First-principles data

* NiPtSe4 (P2/m), (100) surface, ending in Se over Se and NiPt: r²SCAN+rVV10 work function Φ 5.2 eV
* Nb2BN (0 0 1) surface (No. 63), outermost layer Nb2BN, subsurface Nb2BN: r²SCAN change in distance of the outermost B atoms from the slab midplane on relaxation -0.04 Å, change in distance of the outermost N atoms from the slab midplane on relaxation -0.07 Å
* Y2O3 (No. 206), Ar diffusing interstitially, bixbyite, q=0: r²SCAN three-dimensional migration energy 1.82 eV
* RhPdO2 (10-11) surface (No. 166), outermost layer a half-occupied layer of Rh, subsurface O: r²SCAN work function Φ 4.8 eV
* Y0.9Sc0.1VO4 (No. 88), configurationally random alloy: r²SCAN ⟨d_NN(Y–O)⟩ 2.36 Å, ⟨d_NN(Sc–O)⟩ 2.27 Å
* AlCr2TiC2 (0001) surface (No. 194), outermost layer Cr, subsurface C and, on the other side, outermost layer Al, subsurface Cr: r²SCAN surface energy averaged over both terminations 2.29 J m-2, directionally averaged mean tensile surface stress f -0.2 N/m
* In14Co7Zr9 (1 0 0) surface (No. 225), outermost layer a half-occupied layer of In, subsurface Co: r²SCAN m_loc of the uppermost Co sites 1.12 Bohr magnetons
* AlN, In–vacancy pair moving on the Al sublattice, wurtzite, q=-3: r²SCAN (remark: this method missed its lab check) migration barrier in the (0 0 1) plane 2.42 eV
* SrGeO3 (No. 2), O-site F, Wyck. 2i, x/a = 0.04, y/b = 0.41, z/c = 0.4: r²SCAN with HSE06 band edges (+/−) charge transition level above the VBM 3.73 eV, (+/−) charge transition level below the CBM 1.52 eV
* ordered Hg0.5Cd0.5S (0 1 0) surface (No. 33), outermost layer HgCdS2, subsurface HgCdS2, from the bulk band edges: r²SCAN+rVV10 ionization potential 5.9 eV
* Ga12PdY4 (1 0 0) surface (No. 229), outermost layer PdGa8, subsurface Ga: r²SCAN work function Φ 4.2 eV
* tetragonal Fe2B (I4/mcm), dilute O solute on B's site: r²SCAN enthalpy of dissolution per solute atom at saturation 3.86 eV, solute misfit volume 3.5 Å³ per solute atom, solute magnetic moment 0.3 Bohr magnetons
* MnCr3Zr2 (0 0 1) surface (No. 12), outermost layer a half-occupied layer of Mn, subsurface Zr: r²SCAN specific surface energy 2.3 J m-2
* ordered Mg0.75Zn0.25O (No. 221), O-site Cl, Wyckoff position 3d (0.5, 0, 0), growth conditions most favorable for the defect: r²SCAN with HSE06 band edges energy of formation for net charge +1 with the electron chemical potential at the VBM 0.52 eV, energy of formation for net charge 0 with the electron chemical potential at the VBM 4.69 eV
* rhombohedral BiAlO3 (R3c), interstitial Al: HSE (3+/+) charge transition level above the VBM 3.49 eV, (3+/+) charge transition level below the CBM 0.65 eV, (+/0) charge transition level above the VBM 3.52 eV, (+/0) charge transition level below the CBM 0.61 eV
* CuInZrSe3 (Cmcm), interstitial H, in the growth that favours it most: r²SCAN with HSE06 band edges formation energy ΔE_f with the Fermi level at the center of the bandgap 1.65 eV
* C (Fd-3m), As on C's site: HSE total magnetization for charge state q = +1 0 Bohr magnetons, total magnetization for charge state q = 0 1 Bohr magnetons
* VInO4-V, O-site F, 4g site at (0.29, 0.4, 0.04): HSE (remark: further charges may be stable) (+/0) charge transition level above the VBM 2.10 eV, (+/0) charge transition level below the CBM 0.94 eV
* 4H-SiC (No. 186), Si-site Ti neighboring C-site F: HSE metastable (3+/2+) charge transition level above the VBM 1.05 eV, metastable (3+/2+) charge transition level below the CBM 2.09 eV, metastable (2+/+) charge transition level above the VBM 1.04 eV, metastable (2+/+) charge transition level below the CBM 2.10 eV
* CuHf2Ge4 (0 1 0) surface (No. 63), outermost layer Ge, subsurface Hf: r²SCAN specific surface energy 1.3 J m-2
* ReLi5O6 (No. 12), Re-site Mo: r²SCAN with HSE06 band edges zero-phonon transition energy for electron capture by the q = 0 defect 2.32 eV, E_rel (e⁻ capture at q = 0) 1.44 eV, mean phonon energy of the q → q − 1 electron-capture transition with q = 0 56 meV, Huang–Rhys factor (lower bound) for electron capture in the 0 charge state 25.9, classical NMP barrier (e⁻ capture, initial charge state 0) 0.13 eV, E_em (radiative e⁻ capture, initial charge 0) 0.87 eV
* GaCuTeSe (No. 9), Te-site F: HSE (+/−) charge transition level above the VBM 0.79 eV, (+/−) charge transition level below the CBM 0.57 eV
* Ni3Mo2O11Te (1 1 -1) surface (No. 12), outermost layer O, subsurface NiO, O and NiO2: r²SCAN+U m_loc of the uppermost Ni sites 1.65 Bohr magnetons
* CaZn7O8 (P3m1), neutral Ca vacancy, Ca-rich: r²SCAN formation energy 8.7 eV
* HfW2O8 (P213), F on O's site, site 4a at 0.48 0.48 0.48: r²SCAN with HSE06 band edges (remark: further charges may be stable) luminescence band width at 300 K for capture of a hole by the defect with charge 0 0.68 eV
* CuZr2 (No. 139), isolated Ge solute atom: r²SCAN (remark: it replaces Cu) enthalpy of dissolution per solute atom at saturation 1.07 eV, solute misfit volume 4.7 Å³ per solute atom
* C5H6N3NaO7 (No. 11): r²SCAN+rVV10 formation energy -0.5 eV per atom
* AlTaO4 (C2/m), neutral O vacancy, site 4i at 0.36 0 0.3, O-rich: r²SCAN unrelaxed defect formation energy 6.59 eV, change in total magnetic moment 0.0 Bohr magnetons
* SnHf3O8 (No. 3), Hf-site Al, multiplicity 1, Wyckoff letter c, fractional position 0.5, 0.5, 0: HSE (0/−) charge transition level above the VBM 1.13 eV, (0/−) charge transition level below the CBM 4.38 eV
* BaCa2Te3 (P-3m1), (10-12) surface, ending in Te over BaCa2Te, from the bulk band edges: r²SCAN+rVV10 EA 2.9 eV
* CaGeSiO5 (No. 15), vacant O site, at (0.19, 0.43, 0.91), Wyckoff 8f: r²SCAN with HSE06 band edges ZPL energy for hole capture by the 0 charge state 3.16 eV, Franck–Condon relaxation energy on hole trapping by the 0 charge state 1.78 eV, avg. phonon energy (h⁺ capture at q = 0) 49 meV, classical barrier for nonradiative hole capture in charge state 0 0.27 eV, peak emission energy E_em for hole capture at charge 0 (if radiative) 1.38 eV, luminescence band width at 300 K for capture of a hole by the defect with charge 0 0.81 eV
* BiCdS2Br (C2/m), F on S's site, site 4i at 0.36 0 0.95, in the growth that favours it most: r²SCAN with HSE06 band edges formation energy ΔE_f with the Fermi level at the center of the bandgap 0.29 eV